Within DFT-r2SCAN, Pt1 Sn1 Th1 [F-43m, cubic] (remark: signs depend on the cell's orientation) is found to have a linear EO (Pockels) coefficient r41 of 1.37 pm/V.